At the r2SCAN+rVV10 level, TlBiO₂ (space group C2/c) shows an electron band mass of 0.33 m_0.
According to r2SCAN meta-GGA, Ca2PbCuF8 (space group P-1) has an electron band mass of 17.00 m_0.
At the r2SCAN+rVV10 level, LiIn₂S₃I (space group Cm) shows an electron band mass of 0.30 m_0.
At the r2SCAN meta-GGA level, Li₂CeSbS₄ (space group Imma) shows an electron band mass of 0.79 m_0.
According to r2SCAN+rVV10, tolbachite (CuCl2) (space group C2/m) has an electron band mass of 6.40 m_0.
According to r2SCAN+rVV10, C13H10ClNO3S (space group P-1) has an electron band mass of 6.70 m_0.
At the r2SCAN+rVV10 level, TeSe (space group P2₁2₁2₁) shows an electron band mass of 0.54 m_0.
At the r2SCAN+U level, K₃V₂Br₂F₅ (space group I4/mmm) shows an electron band mass of 1.30 m_0.